alpha-Ti$_{4}$Bi$_{2}$O$_{11}$; r²SCAN; formation energy -2.75 eV/atom
BaMg2AlSb3 [C2/m]; HSE06; theoretical band gap 1.35 eV
monoclinic Mo$_{3}$O$_{8}$ [P2$_{1}$/m, No. 11]; r2SCAN+U; bulk modulus 113 GPa
orthorhombic RbCsTe$_{3}$ [Cmc2$_{1}$, No. 36]; HSE06; theoretical least direct gap 1.15 eV
trigonal Mg$_{16}$GeTe$_{18}$ [P3, No. 143], silver interstitial defect; r2SCAN+rVV10 (remark: in a cell of 35 atoms, may include the filling of a band); binding energy of one added Ag atom 0.05 eV
tetragonal CoMnSi$_{4}$ [P4/mmm, No. 123]; r²SCAN; largest atomic moment 0.45 μB; magnetisation 0.00 T; size of the spin polarisation at Fermi level 0.00 %; lead of parallel spins over the best other order -5 meV per magnetic atom
Hf3CoCu5 [P-62m]; r2SCAN+rVV10; net magnetic moment 0.00 μB/atom
monoclinic Sc$_{3}$Rb$_{3}$PoSe$_{5}$ [Cm, No. 8]; r²SCAN; density 4.73 g/cm³; energy above competing phases 19 meV/atom; cohesive energy 4.15 eV/atom
cubic Bi$_{3}$YO$_{6}$ [Ia$\bar{3}$, No. 206], (110)-oriented surface; r²SCAN; surface energy 0.39 J/m2
cubic Ag$_{3}$Pd [Pm$\bar{3}$m, No. 221]; r²SCAN; shear modulus 33 GPa; Young's modulus 92 GPa
cubic Bi$_{2}$Pt$_{21}$As$_{6}$ [Fm$\bar{3}$m, No. 225], spin-restricted; r2SCAN+rVV10; volume 16.6 Å³/atom
orthorhombic Hf$_{3}$O$_{3}$N$_{2}$ [Cmcm, No. 63]; HSE06; theoretical least direct gap 4.74 eV
Pr7Ni29Ru6 [P-6]; r²SCAN; formation energy -0.15 eV/atom
triclinic TlDy$_{15}$O$_{25}$ [P1, No. 1]; HSE06 (remark: 4f levels left out); theoretical least direct gap 4.27 eV; theoretical band gap with spin-orbit coupling 4.22 eV
tetragonal CuCsP$_{2}$S$_{6}$ [I4/mcm, No. 140], spin-restricted; r²SCAN; volume 33.2 Å³/atom
KCaY(PO4)2 [P64]; r²SCAN; net magnetic moment 0.00 μB/atom